compound & space group & functional & result \\
\hline
Ga$_2$SiTe & I-42d & AMSET without the carriers' screening of phonons (r²SCAN's bands fitted to HSE06's, with spin-orbit coupling) & thermoelectric power from AMSET for 10¹⁹ electrons/cm³ at 900 K -491 μV K⁻¹; Fröhlich scattering rate for electrons in the pristine material at 900 K 53.0 per ps; polar optical phonon (POP) fraction of intrinsic electron scattering at 900 K 78 %; electrical conductivity at an electron concentration of 10¹⁹ cm⁻³ and 900 K (AMSET) 80 S/cm \\
Cu$_2$Ga$_2$TeSe$_3$ & C2 & AMSET without the carriers' screening of phonons (r²SCAN's bands fitted to HSE06's, with spin-orbit coupling) & thermoelectric power from AMSET for 10¹⁹ electrons/cm³ at 900 K -187 μV K⁻¹; Fröhlich scattering rate for electrons in the pristine material at 900 K 39.6 per ps; polar optical phonon (POP) fraction of intrinsic electron scattering at 900 K 90 %; electrical conductivity at an electron concentration of 10¹⁹ cm⁻³ and 900 K (AMSET) 280 S/cm \\
MgCd$_2$ZnTe$_4$ & I-4 & AMSET without the carriers' screening of phonons (r²SCAN's bands fitted to HSE06's, with spin-orbit coupling) & thermoelectric power from AMSET for 10¹⁹ electrons/cm³ at 900 K -196 μV K⁻¹; Fröhlich scattering rate for electrons in the pristine material at 900 K 106.1 per ps; polar optical phonon (POP) fraction of intrinsic electron scattering at 900 K 94 % \\
ScInTe3 & Cmc21 & AMSET without the carriers' screening of phonons (r²SCAN's bands fitted to HSE06's, with spin-orbit coupling) & thermoelectric power from AMSET for 10¹⁹ electrons/cm³ at 900 K -443 μV K⁻¹; Fröhlich scattering rate for electrons in the pristine material at 900 K 160.6 per ps \\